Relaxed structures from a DFT study of O on Sb's site at the Ga core of the 90° Shockley partial in GaSb (F-43m)

They can include metastable forms and reference structures, such as a clean host or a free molecule. Learned potentials proposed many of the starting structures, and made any amorphous part.

The defect in the dipole's cell (Ga288OSb287, charge -1), relaxed in r2SCAN:
576
Lattice="21.2393 -21.3152 0.0118 23.7565 21.3152 -0.032 0 0 17.3492" pbc="T T T"
Sb 22.136 -18.207 0.017
Ga 24.613 -17.307 0.016
Sb 16.98 -14.646 0.019
Sb 24.497 -14.649 0.012
Ga 19.491 -13.755 0.019
Ga 26.96 -13.706 0.009
Sb 11.887 -11.102 0.034
Sb 19.45 -11.094 0.018
Sb 26.922 -11.065 0.003
Ga 14.416 -10.206 0.007
Ga 21.959 -10.208 0.012
Sb 21.988 -7.548 0.012
Sb 29.429 -7.55 -0.004
Ga 16.991 -6.653 0.012
Ga 24.494 -6.652 0.005
Ga 31.924 -6.696 0.018
Ga 9.38 -6.535 0.033
Sb 17.102 -3.995 0.012
Sb 24.608 -3.991 0.004
Sb 31.971 -4.045 0.016
Sb 9.377 -3.846 0.039
Ga 4.184 -3.1 0.033
Ga 19.645 -3.117 0.004
Ga 27.117 -3.092 -0.004
Sb 19.972 -0.467 0.006
Ga 1.263 0.453 0.045
Ga 14.666 0.536 0.049
Ga 22.487 0.452 -0.011
Sb 15.357 3.132 0.002
Sb 22.826 3.1 -0.005
Sb 38.356 3.059 0.01
Ga 17.864 3.965 -0.005
Ga 25.353 4.015 -0.004
Ga 40.855 4.011 -0.004
Ga 10.725 4.154 0.017
Sb 18.01 6.621 0.001
Sb 33.094 6.602 0.029
Sb 25.491 6.674 0
Ga 20.499 7.525 -0.004
Ga 35.628 7.519 0.002
Ga 13.135 7.565 -0.015
Ga 28.018 7.563 0.006
Sb 13.133 10.191 -0.013
Sb 20.557 10.182 0.003
Sb 28.08 10.231 0.004
Ga 15.614 11.049 0.029
Ga 23.046 11.094 -0.004
Ga 30.603 11.134 0.022
Sb 23.031 13.754 -0.005
Sb 30.617 13.816 0.008
Ga 18.064 14.573 -0.011
Ga 25.526 14.654 -0.004
Sb 25.438 17.313 -0.011
Ga 20.419 18.18 -0.011
Ga 11.946 -2.888 0.086
Sb 3.815 -0.444 0.115
Ga 12.263 -0.409 0.062
Ga 33.066 3.909 0.072
Sb 15.593 13.685 0.07
Ga 34.474 -3.26 0.191
Sb 34.993 -0.68 0.698
Sb 37.634 -0.656 1.922
Sb 31.099 -0.494 2.122
Sb 16.145 -0.413 2.12
Ga 18.697 0.422 2.138
Ga 26.253 0.462 2.095
Ga 42.534 0.469 2.144
Sb 11.755 2.902 2.068
Ga 14.106 4.031 2.15
Ga 7.046 4.058 2.13
Ga 9.419 7.625 2.12
Sb 18.4 -18.196 2.184
Ga 20.892 -17.297 2.186
Sb 20.76 -14.645 2.183
Sb 28.201 -14.613 2.152
Ga 15.663 -13.805 2.19
Ga 23.253 -13.757 2.178
Sb 15.657 -11.12 2.188
Sb 23.207 -11.101 2.176
Sb 30.623 -11.07 2.154
Ga 33.13 -10.281 2.163
Ga 10.623 -10.166 2.204
Ga 18.181 -10.215 2.19
Ga 25.694 -10.196 2.175
Sb 33.12 -7.655 2.167
Sb 10.649 -7.473 2.202
Sb 18.217 -7.543 2.198
Sb 25.718 -7.544 2.172
Ga 20.742 -6.66 2.183
Ga 28.211 -6.664 2.164
Ga 13.205 -6.626 2.161
Sb 13.272 -3.977 2.155
Sb 20.859 -3.998 2.188
Sb 28.303 -4.009 2.164
Sb 5.527 -3.933 2.201
Ga 38.015 -3.271 2.171
Ga 30.799 -3.152 2.189
Ga 15.831 -3.065 2.159
Ga 23.383 -3.095 2.169
Ga 8.056 -2.978 2.22
Sb 23.699 -0.444 2.151
Ga 5.263 0.469 2.187
Sb 4.619 3.093 2.163
Sb 19.079 3.071 2.156
Sb 26.613 3.108 2.151
Ga 36.936 3.855 2.172
Ga 21.584 3.982 2.155
Ga 29.188 3.968 2.162
Sb 21.735 6.641 2.162
Sb 29.285 6.642 2.165
Sb 36.886 6.563 2.164
Sb 14.306 6.667 2.165
Ga 16.793 7.51 2.169
Ga 31.832 7.504 2.21
Ga 24.237 7.558 2.164
Sb 16.839 10.155 2.187
Sb 24.304 10.22 2.166
Sb 31.869 10.198 2.187
Ga 19.313 11.064 2.17
Ga 26.813 11.126 2.168
Sb 19.294 13.717 2.171
Sb 26.816 13.793 2.164
Ga 21.768 14.625 2.164
Ga 29.331 14.711 2.173
Sb 21.67 17.281 2.154
Ga 24.142 18.188 2.153
Sb 23.799 20.848 2.16
Ga 35.596 -6.814 2.279
Sb 7.946 -0.291 2.282
Sb 34.284 3.009 2.295
Sb 35.57 -4.183 2.379
Ga 33.547 0.444 2.611
Sb 12.468 -0.367 3.674
Ga 10.694 4.136 4.147
Sb 41.247 -0.469 4.248
Ga 29.861 0.45 4.243
Ga 38.67 0.449 4.206
Sb 22.147 -18.211 4.346
Ga 24.624 -17.314 4.348
Sb 24.493 -14.662 4.343
Ga 19.489 -13.768 4.35
Ga 26.968 -13.762 4.333
Sb 26.91 -11.116 4.337
Ga 21.96 -10.217 4.344
Ga 29.388 -10.236 4.33
Sb 21.993 -7.558 4.343
Sb 29.383 -7.606 4.335
Ga 31.887 -6.845 4.336
Ga 24.492 -6.652 4.338
Sb 31.887 -4.228 4.332
Sb 24.605 -3.997 4.332
Ga 4.16 -3.104 4.347
Ga 27.109 -3.102 4.328
Ga 12.1 -2.919 4.32
Sb 3.864 -0.438 4.296
Sb 27.369 -0.448 4.301
Ga 14.934 0.392 4.335
Ga 22.441 0.449 4.329
Ga 1.325 0.456 4.3
Sb 15.373 3.059 4.266
Sb 22.818 3.096 4.321
Sb 38.325 3.091 4.324
Sb 8.223 3.25 4.333
Ga 17.858 3.955 4.321
Ga 25.353 3.999 4.318
Ga 40.852 3.997 4.313
Sb 18.008 6.614 4.334
Sb 25.492 6.664 4.325
Sb 10.64 6.756 4.273
Ga 20.496 7.518 4.329
Ga 35.627 7.503 4.344
Ga 13.119 7.587 4.324
Ga 28.019 7.558 4.327
Sb 13.122 10.214 4.338
Sb 20.555 10.173 4.332
Sb 28.083 10.231 4.331
Ga 23.042 11.089 4.334
Ga 30.607 11.142 4.344
Sb 23.026 13.748 4.331
Sb 30.63 13.829 4.338
Ga 18.062 14.591 4.348
Ga 25.52 14.647 4.328
Sb 25.423 17.306 4.32
Ga 20.426 18.194 4.317
Sb 16.976 -14.659 4.353
Sb 11.884 -11.114 4.367
Sb 19.453 -11.107 4.35
Ga 14.408 -10.193 4.362
Sb 14.432 -7.514 4.36
Ga 16.962 -6.61 4.363
Ga 9.396 -6.499 4.374
Sb 39.231 -4.075 4.364
Sb 17.044 -3.935 4.373
Sb 9.443 -3.799 4.377
Ga 19.605 -3.089 4.352
Sb 19.864 -0.436 4.364
Sb 30.421 3.065 4.358
Sb 33.086 6.591 4.412
Ga 15.62 11.024 4.363
Sb 15.611 13.653 4.407
Ga 34.298 -3.286 4.545
Ga 33.049 3.896 4.47
Ga 8.847 0.686 4.689
Sb 33.804 -0.692 5.068
Ga 11.124 0.622 5.707
Sb 31.149 -0.663 6.261
Sb 11.785 3.153 6.34
Sb 37.677 -0.507 6.437
Ga 42.534 0.45 6.413
Sb 23.856 20.87 6.445
Sb 18.374 -18.214 6.515
Ga 20.872 -17.318 6.515
Sb 20.749 -14.661 6.519
Sb 28.185 -14.606 6.524
Ga 15.712 -13.76 6.528
Ga 23.245 -13.774 6.513
Sb 15.685 -11.094 6.525
Sb 23.196 -11.116 6.514
Sb 30.628 -11.091 6.495
Ga 33.121 -10.256 6.518
Ga 10.624 -10.174 6.536
Ga 18.202 -10.202 6.516
Ga 25.682 -10.214 6.502
Sb 25.701 -7.565 6.506
Sb 33.116 -7.627 6.53
Sb 10.638 -7.482 6.539
Sb 18.235 -7.539 6.511
Ga 20.756 -6.657 6.509
Ga 28.192 -6.698 6.504
Ga 13.175 -6.571 6.532
Sb 28.255 -4.056 6.504
Sb 5.447 -4.006 6.519
Sb 20.874 -3.998 6.501
Sb 13.218 -3.89 6.539
Ga 30.747 -3.265 6.48
Ga 37.975 -3.173 6.513
Ga 7.945 -3.063 6.508
Ga 23.395 -3.095 6.499
Sb 23.693 -0.444 6.487
Ga 26.214 0.479 6.479
Sb 4.6 3.108 6.514
Sb 19.075 3.075 6.494
Sb 26.587 3.121 6.496
Ga 14.269 3.988 6.454
Ga 21.589 3.975 6.491
Ga 29.145 4.003 6.494
Ga 37.043 3.983 6.532
Ga 7.04 4.072 6.513
Sb 14.318 6.642 6.477
Sb 21.733 6.638 6.498
Sb 29.266 6.667 6.506
Sb 36.953 6.651 6.51
Ga 16.801 7.513 6.506
Ga 24.237 7.54 6.496
Ga 31.807 7.541 6.546
Ga 9.421 7.589 6.454
Sb 16.842 10.158 6.531
Sb 24.294 10.201 6.5
Sb 31.857 10.221 6.523
Ga 19.324 11.052 6.502
Ga 26.801 11.093 6.501
Sb 19.31 13.7 6.501
Sb 26.783 13.755 6.498
Ga 21.775 14.641 6.498
Ga 29.289 14.651 6.499
Sb 21.68 17.301 6.49
Ga 24.156 18.205 6.488
Ga 35.603 -6.806 6.58
Sb 35.577 -4.174 6.65
Ga 15.792 -3.013 6.567
Sb 7.356 -0.445 6.574
Ga 4.882 0.445 6.553
Ga 18.578 0.437 6.555
Sb 34.519 3.06 6.64
Sb 15.958 -0.347 6.689
Ga 35.247 0.49 6.947
Sb 11.094 -0.4 8.24
Ga 30.117 0.454 8.539
Ga 10.68 4.078 8.545
Ga 11.729 -2.996 8.602
Sb 19.956 -0.459 8.646
Sb 41.419 -0.469 8.624
Sb 27.526 -0.447 8.582
Ga 38.927 0.43 8.553
Ga 22.477 0.453 8.644
Sb 8.26 3.105 8.65
Sb 30.456 3.095 8.636
Sb 10.641 6.711 8.613
Ga 13.127 7.549 8.642
Sb 22.124 -18.214 8.691
Ga 24.596 -17.312 8.683
Sb 16.984 -14.654 8.698
Sb 24.49 -14.654 8.685
Ga 19.493 -13.761 8.691
Ga 26.952 -13.707 8.673
Sb 11.884 -11.103 8.708
Sb 19.453 -11.099 8.688
Sb 26.921 -11.066 8.675
Ga 14.41 -10.2 8.693
Ga 21.961 -10.211 8.682
Ga 29.412 -10.193 8.658
Sb 14.45 -7.523 8.678
Sb 21.991 -7.55 8.68
Sb 29.429 -7.549 8.673
Ga 16.987 -6.651 8.683
Ga 31.925 -6.697 8.69
Ga 9.315 -6.618 8.707
Ga 24.494 -6.649 8.674
Sb 39.225 -4.103 8.657
Sb 9.23 -3.954 8.708
Sb 17.102 -3.991 8.672
Sb 24.61 -3.988 8.67
Sb 31.973 -4.045 8.69
Ga 4.168 -3.108 8.702
Ga 19.646 -3.11 8.675
Ga 27.118 -3.088 8.667
Ga 1.253 0.444 8.711
Ga 8.609 0.423 8.722
Sb 22.823 3.1 8.663
Sb 38.358 3.055 8.684
Sb 15.475 3.215 8.672
Ga 33.064 3.909 8.746
Ga 17.956 4.034 8.67
Ga 25.35 4.008 8.667
Ga 40.859 4.004 8.671
Sb 33.092 6.602 8.703
Sb 18.047 6.672 8.677
Sb 25.483 6.666 8.672
Ga 28.008 7.547 8.679
Ga 35.627 7.518 8.677
Ga 20.531 7.554 8.67
Sb 13.125 10.179 8.657
Sb 20.569 10.203 8.677
Sb 28.06 10.21 8.678
Ga 15.61 11.041 8.698
Ga 23.056 11.103 8.67
Ga 30.58 11.097 8.695
Sb 15.592 13.68 8.742
Sb 23.03 13.76 8.669
Sb 30.564 13.767 8.68
Ga 18.064 14.571 8.661
Ga 25.524 14.653 8.669
Sb 25.427 17.31 8.663
Ga 20.424 18.179 8.662
Sb 3.794 -0.452 8.771
Ga 34.476 -3.26 8.865
Ga 14.886 0.655 9.028
Sb 34.998 -0.681 9.374
Ga 12.616 0.66 10.132
Sb 37.642 -0.658 10.595
Sb 13.227 -3.839 10.746
Sb 11.855 3.176 10.712
Sb 28.185 -14.609 10.821
Sb 23.206 -11.101 10.849
Sb 30.626 -11.088 10.82
Ga 33.128 -10.283 10.832
Ga 25.691 -10.19 10.844
Sb 33.119 -7.657 10.839
Sb 25.717 -7.539 10.843
Ga 28.211 -6.66 10.838
Ga 13.183 -6.535 10.806
Sb 20.872 -4.002 10.848
Sb 28.302 -4.004 10.837
Ga 38.017 -3.274 10.845
Ga 15.861 -3.061 10.827
Ga 23.393 -3.093 10.837
Sb 31.095 -0.492 10.792
Sb 23.713 -0.442 10.804
Ga 26.261 0.465 10.759
Ga 42.54 0.463 10.824
Sb 4.594 3.099 10.841
Sb 19.122 3.093 10.841
Sb 26.614 3.111 10.825
Ga 36.937 3.853 10.846
Ga 21.618 3.994 10.84
Ga 29.189 3.97 10.836
Ga 7.021 4.068 10.774
Ga 14.274 4.144 10.813
Sb 29.285 6.644 10.84
Sb 36.886 6.562 10.839
Sb 21.749 6.651 10.84
Sb 14.343 6.755 10.842
Ga 9.414 7.599 10.77
Ga 16.838 7.555 10.848
Ga 24.247 7.559 10.842
Sb 24.302 10.219 10.843
Ga 19.33 11.083 10.847
Ga 26.808 11.115 10.845
Sb 19.3 13.731 10.847
Sb 26.798 13.779 10.843
Ga 21.775 14.634 10.841
Sb 21.673 17.287 10.832
Ga 24.146 18.191 10.834
Sb 23.808 20.85 10.844
Sb 18.398 -18.203 10.862
Ga 20.888 -17.3 10.862
Sb 20.759 -14.648 10.858
Ga 15.663 -13.807 10.865
Ga 23.25 -13.758 10.851
Sb 15.659 -11.12 10.864
Ga 10.628 -10.163 10.88
Ga 18.185 -10.222 10.859
Sb 18.224 -7.551 10.86
Sb 10.646 -7.467 10.87
Ga 20.748 -6.665 10.851
Sb 5.478 -3.967 10.883
Ga 30.799 -3.151 10.861
Ga 7.99 -3.026 10.924
Sb 16.381 -0.444 10.899
Ga 18.873 0.436 10.865
Ga 5.108 0.458 10.923
Ga 31.834 7.505 10.886
Sb 16.854 10.189 10.863
Sb 31.87 10.2 10.862
Ga 29.308 14.682 10.853
Ga 35.596 -6.816 10.952
Sb 34.283 3.01 10.969
Sb 35.571 -4.185 11.053
Sb 7.697 -0.357 11.069
Ga 33.545 0.445 11.282
Sb 12.576 -0.334 12.743
Sb 41.247 -0.469 12.927
Ga 38.67 0.447 12.88
Ga 29.86 0.451 12.916
Ga 10.649 4.13 12.899
Sb 10.644 6.756 12.929
Sb 22.14 -18.209 13.03
Ga 24.615 -17.307 13.028
Sb 16.977 -14.662 13.027
Sb 24.487 -14.656 13.02
Ga 19.489 -13.768 13.024
Ga 26.958 -13.748 13.002
Sb 11.887 -11.108 13.042
Sb 19.454 -11.108 13.023
Sb 26.907 -11.105 13.006
Ga 14.402 -10.163 13.02
Ga 21.961 -10.218 13.018
Ga 29.391 -10.241 12.996
Sb 21.994 -7.558 13.016
Sb 29.384 -7.609 13.004
Sb 14.423 -7.47 13.003
Ga 31.886 -6.845 13.009
Ga 24.493 -6.651 13.011
Ga 16.974 -6.631 13.027
Ga 9.404 -6.503 13.049
Sb 31.885 -4.228 13.005
Sb 39.231 -4.075 13.041
Sb 17.073 -3.966 13.027
Sb 24.607 -3.995 13.006
Ga 4.155 -3.113 13.048
Ga 19.635 -3.102 13.016
Ga 27.11 -3.098 13.003
Ga 12.105 -2.962 12.994
Sb 3.813 -0.45 13.049
Sb 27.367 -0.444 12.975
Ga 15.123 0.401 13.049
Ga 1.292 0.455 13.017
Ga 22.538 0.451 13.017
Sb 15.411 3.081 12.953
Sb 22.841 3.104 13.008
Sb 30.422 3.067 13.033
Sb 38.324 3.09 13
Sb 8.18 3.26 12.984
Ga 17.894 3.971 13.003
Ga 25.369 4.007 12.999
Ga 40.851 3.995 12.989
Sb 18.022 6.629 13.015
Sb 25.501 6.671 13.005
Ga 20.51 7.525 13.008
Ga 35.629 7.506 13.019
Ga 13.121 7.604 13.007
Ga 28.027 7.563 13.005
Sb 13.117 10.227 13.015
Sb 20.56 10.18 13.01
Sb 28.088 10.236 13.009
Ga 15.62 11.028 13.042
Ga 23.046 11.092 13.013
Ga 30.613 11.146 13.021
Sb 23.025 13.749 13.011
Sb 30.633 13.833 13.015
Ga 18.062 14.592 13.026
Ga 25.519 14.644 13.011
Sb 25.418 17.301 13.006
Ga 20.426 18.194 12.996
Sb 9.441 -3.797 13.053
Sb 20.003 -0.457 13.062
Ga 33.049 3.898 13.145
Sb 33.088 6.595 13.087
Sb 15.61 13.656 13.084
Ga 34.296 -3.286 13.218
Ga 8.752 0.697 13.341
Sb 33.8 -0.692 13.74
Ga 10.91 0.821 14.587
Sb 31.145 -0.664 14.936
Sb 37.673 -0.506 15.111
Ga 42.517 0.452 15.101
Sb 11.776 3.269 15.101
Ga 14.284 4.019 15.125
Ga 9.428 7.591 15.127
Sb 23.831 20.867 15.148
Sb 18.372 -18.211 15.194
Ga 20.871 -17.313 15.197
Sb 20.748 -14.656 15.197
Sb 28.183 -14.575 15.188
Ga 15.71 -13.752 15.193
Ga 23.244 -13.768 15.193
Sb 15.682 -11.084 15.182
Sb 23.195 -11.111 15.191
Sb 30.631 -11.088 15.164
Ga 10.632 -10.162 15.213
Ga 18.203 -10.205 15.19
Ga 25.683 -10.213 15.178
Ga 33.121 -10.249 15.2
Sb 25.699 -7.563 15.182
Sb 33.114 -7.622 15.207
Sb 10.659 -7.464 15.214
Sb 18.237 -7.545 15.187
Ga 20.758 -6.662 15.184
Ga 28.192 -6.7 15.176
Ga 13.195 -6.549 15.2
Sb 28.253 -4.057 15.178
Sb 5.481 -3.992 15.207
Sb 20.879 -4.005 15.181
Sb 13.251 -3.862 15.243
Ga 30.745 -3.266 15.154
Ga 37.973 -3.171 15.188
Ga 7.993 -3.055 15.216
Ga 23.401 -3.099 15.178
Ga 15.842 -3.05 15.212
Sb 23.729 -0.449 15.191
Ga 18.714 0.433 15.218
Ga 26.239 0.481 15.17
Sb 4.611 3.121 15.189
Sb 19.085 3.079 15.181
Sb 26.598 3.125 15.179
Ga 21.597 3.982 15.175
Ga 29.152 4.009 15.173
Ga 37.042 3.985 15.206
Ga 7.04 4.114 15.183
Sb 21.739 6.642 15.178
Sb 14.318 6.666 15.157
Sb 29.273 6.673 15.184
Sb 36.953 6.652 15.185
Ga 16.804 7.52 15.184
Ga 24.243 7.546 15.175
Ga 31.813 7.55 15.224
Sb 16.843 10.163 15.209
Sb 24.301 10.207 15.178
Sb 31.866 10.232 15.2
Ga 19.325 11.053 15.18
Ga 26.809 11.102 15.18
Sb 19.309 13.7 15.178
Sb 26.797 13.764 15.178
Ga 21.774 14.64 15.177
Ga 29.308 14.663 15.184
Sb 21.676 17.299 15.17
Ga 24.152 18.204 15.172
Ga 35.603 -6.803 15.257
Sb 35.575 -4.171 15.325
Sb 7.407 -0.44 15.301
Sb 16.144 -0.399 15.323
Ga 4.915 0.462 15.267
Sb 34.518 3.061 15.314
Ga 35.242 0.49 15.619
O 10.696 0.265 16.508
Ga 38.915 0.433 17.23
Ga 30.123 0.453 17.22
Ga 8.914 0.58 17.224
Ga 29.414 -10.194 17.332
Sb 14.457 -7.536 17.344
Sb 39.221 -4.102 17.333
Sb 27.534 -0.451 17.272
Sb 41.402 -0.469 17.306
Sb 30.46 3.094 17.313
Sb 8.293 3.199 17.306
Sb 10.646 6.767 17.306
